Computed values

- perovskite polymorph of RbNbO3, stress-free, space group Amm2: r2SCAN+rVV10 (remark: not checked against measurements; the perovskite cell is probably only metastable; one mode may be slightly unstable) effective coordination number of Nb 4.7, maximum atomic displacement of Nb relative to its ideal position 0.24 Å, maximum atomic displacement of O relative to its ideal position 0.05 Å